Computed values

Crystal & Case & Theory & Remark & ¹¹⁵In quadrupolar coupling constant C_Q [MHz] \\
\hline
non-crystalline InGaZnO4 & In atom (bonded to 6 O; 3.35 Å from the defect) at an O vacancy (charge +2; the missing O was bonded to 3 In and 1 Ga; nearest metals Ga at 2.1 Å, In at 2.3 Å, In at 2.4 Å, In at 2.5 Å and Zn at 3.1 Å) & LAK on r²SCAN geometries & such values missed their lab check, which had only other elements; a learned potential made the glass; includes a lasting rearrangement of the glass & 197 \\